Simulation summary

WC-type NbN(11-20) (P-6m2, #187) (7.3 Å film) was studied in PBEsol, where its surface energy equals 3.21 J/m2. Within PBEsol, NiAs-type PtBi(11-20) (P63/mmc, #194) (8.7 Å film) is found to have a surface energy of 0.79 J/m2. B20 NiSi(110) (9.6 Å film) was studied in PBE, where its surface energy equals 0.98 J/m2. In2Ga3As5(100) (C2, #5) (13.8 Å film) was studied in MACE-MPA-0 (machine-learned potential), where its surface energy equals 0.71 J/m2. Within PET-OMat-S (machine-learned potential), TaWMo2Si8(010) (Cmm2, #35) (11.8 Å film) is found to have a surface energy of 2.09 J/m2. Within MACE-MPA-0 (machine-learned potential), corundum-type Ti2O3(0001) (4.6 Å film) is found to have a surface energy of 1.24 J/m2. Cd4SSe3(010) (Cm, #8) (10.6 Å film) was studied in revPBE+D3(BJ) (remark: doubtful: it includes the strain energy of another functional's geometry), where its surface energy equals 0.58 J/m2. Within r2SCAN, TaVC(11-20) (P3m1, #156) (7.5 Å film) (remark: doubtful: it includes the strain energy of another functional's geometry) is found to have a surface energy of 3.55 J/m2. Within PBEsol, the (010) surface of Cu2SnS3 (Cc) (17.2 Å film) is found to have a surface energy of 0.50 J/m2. zinc-blende GaN(110) (9.5 Å film) was studied in PBEsol, where its surface energy equals 1.94 J/m2. Within PBE, NaHFCl(11-20) (R3m, #160) (10.2 Å film) is found to have a surface energy of 0.12 J/m2. AgSe(110) (F-43m, #216) (8.4 Å film) was studied in MACE-MPA-0 (machine-learned potential), where its surface energy equals 0.17 J/m2. SnGeO4(110) (I41md, #109) (9.2 Å film) was studied in rigid-ion Morse (force field), where its surface energy equals 1.96 J/m2. ZnSiN2(11-20) (P3m1, #156) (7.6 Å film) was studied in MACE-MPA-0 (machine-learned potential), where its surface energy equals 1.01 J/m2. α-quartz GeO2(0001) (9.6 Å film) was studied in r2SCAN (remark: doubtful: it includes the strain energy of another functional's geometry), where its surface energy equals 0.62 J/m2. Within rVV10, the (0001) surface of TaGe2 (P6222) (11.2 Å film) (remark: doubtful: it includes the strain energy of another functional's geometry) is found to have a surface energy of 1.69 J/m2. The (001) surface of TiO2 (Pnma) (4.5 Å film) was studied in optB88-vdW (remark: doubtful: it includes the strain energy of another functional's geometry), where its surface energy equals 0.82 J/m2. Experiment gives TiO2 (rutile, P42/mnm) a mean surface energy of 2.2 J/m² (surface enthalpy). FeCoSi4(100) (C2/m, #12) (12.3 Å film) was studied in PBEsol (remark: doubtful), where its surface energy equals 1.65 J/m2. Within SevenNet-0 (machine-learned potential), NiCu5(001) (P2/m, #10) (6.2 Å film) is found to have a surface energy of 1.22 J/m2. TiIrO4(010) (Cmmm, #65) (6.5 Å film) was studied in PBE, where its surface energy equals 0.76 J/m2. alpha-Hf(10-10) (10.9 Å film) was studied in rev-vdW-DF2 (remark: doubtful: it includes the strain energy of another functional's geometry), where its surface energy equals 2.12 J/m2. chalcopyrite CdGeP2(110) (I-42d, #122) (6.1 Å film) was studied in SevenNet-l3i5 (machine-learned potential), where its surface energy equals 0.56 J/m2. GaAlSb2(010) (Cm, #8) (8.3 Å film) was studied in PET-MAD-S 1.6 (machine-learned potential), where its surface energy equals 0.41 J/m2. Within PBEsol, Cu2NCl(100) (C2, #5) (4.7 Å film) is found to have a surface energy of 0.36 J/m2. The (010) surface of Ni2GeSi (Pmc21) (11.5 Å film) was studied in LDA (remark: doubtful: it includes the strain energy of another functional's geometry), where its surface energy equals 2.35 J/m2. Within r2SCAN+rVV10, the (001) surface of Cu (Fm-3m) (3.6 Å film) (remark: doubtful: it includes the strain energy of another functional's geometry) is found to have a surface energy of 1.96 J/m2. In experiments on Cu (Fm-3m), the mean surface energy is 1.65 J/m² (solid-vapour). The (11-20) surface of InGaAl2P4 (P3m1) (3.9 Å film) was studied in PBEsol, where its surface energy equals 0.66 J/m2. Within r2SCAN, Pd2PtCo3O6(100) (C2/m, #12) (9.8 Å film) (remark: doubtful: it includes the strain energy of another functional's geometry) is found to have a surface energy of 1.99 J/m2. Within LDA, RuNi(110) (P4/mmm, #123) (7.3 Å film) (remark: doubtful: it includes the strain energy of another functional's geometry) is found to have a surface energy of 3.13 J/m2. Fe3Ni2(110) (I4/mmm, #139) (3.5 Å film) was studied in r2SCAN (remark: doubtful: it includes the strain energy of another functional's geometry), where its surface energy equals 2.46 J/m2. Within SevenNet-0+D3(BJ) (machine-learned potential), zincblende MgSe(110) (6.3 Å film) is found to have a surface energy of 0.72 J/m2. Within PBE, SnGeSeTe(11-20) (R3m, #160) (19.1 Å film) is found to have a surface energy of 0.26 J/m2.